First-principles data

Formula & Symmetry & Functional & Remark & Formation energy [eV/atom] \\
\hline
AuIn4 & Ccce & r2SCAN+SOC & doubtful: it includes the strain energy of another functional's geometry & -0.17 \\
Al3NO3 & R-3m & r2SCAN+rVV10 & - & -2.83 \\